DFT results

We ran r2SCAN + spin-orbit coupling on CdKAsO₄ [No. 148] and found that its SOC-induced valence-band spin splitting is 0.00 meV, its VB spin-splitting coefficient α is 0.00 eV Å, its CB spin splitting is 0.00 meV and its SOC-induced spin-splitting parameter α (conduction band) is 0.00 eV Å.
When RhTlF₄ [No. 15] is calculated with r2SCAN + spin-orbit coupling, the SOC-induced valence-band spin splitting is 0.00 meV, the VB spin-splitting coefficient α is 0.00 eV Å, the CB spin splitting is 0.00 meV and the SOC-induced spin-splitting parameter α (conduction band) is 0.00 eV Å.